Simulation summary

4H-SiC(0001̄) with all other sites capped by H, reaction C2H2(g) → C2H2* (addition to dangling bonds; one C atom bonds to the bare site) at a bare C atom, H bonded to a neighbouring C, A = 0.98 nm² per cell by r2SCAN+rVV10 → d(C-C) of the new bond, product 1.51 angstrom